[r2SCAN+SOC] cubic CuSnBi [F-43m], Sn-site In (In_Sn), 1 out of 8 (remark: doubtful): substitution energy = -0.39 eV
[DFT-r2SCAN] tetragonal silver gallium sulfide, Ga-site W (W_Ga), 1 out of 10: substitution energy = 2.95 eV
[DFT-PBEsol] tetragonal iron trigallide (FeGa3) [P42/mnm], Ga-site Hg (Hg_Ga) (3-fold site), 1 out of 24: substitution energy = 1.23 eV
[DFT-HSE06] Cs2PbTe2 [C2/c], I substituting for Te, 1 in 12: substitution energy = -0.27 eV